DFT results

Task: estimate the SevenNet-l3i5 (machine-learned potential) result for cubic SrCl2 (starting space group Pbcn) (remark: doubtful).
Answer: energy relative to the Pnnm structure -17.09 meV/atom

Q: What does PET-OMat-S (machine-learned potential) give for FeSb2 (Pnnm, #58) (input symmetry: Pnn2, No. 34)?
A: The energy relative to the Pnnm structure is 0.00 meV/atom.

Q: What does DFT-r2SCAN give for AgAs2 (Pa-3) (remark: doubtful: it includes the strain energy of another functional's geometry)?
A: The energy relative to the Pnnm structure is 48.61 meV/atom.

Q: What does DFT-r2SCAN give for InSe (Pnma, #62) (remark: doubtful: it includes the strain energy of another functional's geometry)?
A: The energy relative to the Pnnm structure is 116.3 meV/atom.

Task: estimate the DFT (LDA) result for MnS2 (Pa-3, #205) (remark: doubtful: it includes the strain energy of another functional's geometry).
Answer: energy relative to the Pnnm structure 107.0 meV/atom

Task: estimate the PET-OMat-S (machine-learned potential) result for PtGe2 (P6/mmm).
Answer: energy relative to the Pnnm structure 537.9 meV/atom

Task: estimate the DFT-PBE result for rutile-type CaBr2 (remark: doubtful: it includes the strain energy of another functional's geometry).
Answer: energy relative to the Pnnm structure -2.31 meV/atom

Q: What does DFT-PBE give for InS (P6_3mc, #186) (remark: doubtful: it includes the strain energy of another functional's geometry)?
A: The energy relative to the Pnnm structure is 212.3 meV/atom.

Task: estimate the SevenNet-l3i5 (machine-learned potential) result for CoTe2 (P6_3/mmc, #194) (remark: doubtful: it includes the strain energy of another functional's geometry).
Answer: energy relative to the Pnnm structure 130.8 meV/atom

Q: What does SevenNet-l3i5 (machine-learned potential) give for CuS2 (Pa-3) (started as Pbca) (remark: doubtful: it includes the strain energy of another functional's geometry)?
A: The energy relative to the Pnnm structure is -5.29 meV/atom.

Task: estimate the LDA (VWN) result for CdCl2 (P4_2/mnm, #136) (remark: doubtful: it includes the strain energy of another functional's geometry).
Answer: energy relative to the Pnnm structure 6.18 meV/atom

Q: What does DFT (LDA) give for CoSb2 (Pa-3) (remark: doubtful: it includes the strain energy of another functional's geometry)?
A: The energy relative to the Pnnm structure is 149.2 meV/atom.

Q: What does revPBE give for FeTe2 (P6_3/mmc, #194) (remark: doubtful: it includes the strain energy of another functional's geometry)?
A: The energy relative to the Pnnm structure is 135.4 meV/atom.

Q: What does revTPSS give for pyrite-type FeSe2 (remark: doubtful: it includes the strain energy of another functional's geometry)?
A: The energy relative to the Pnnm structure is 11.79 meV/atom.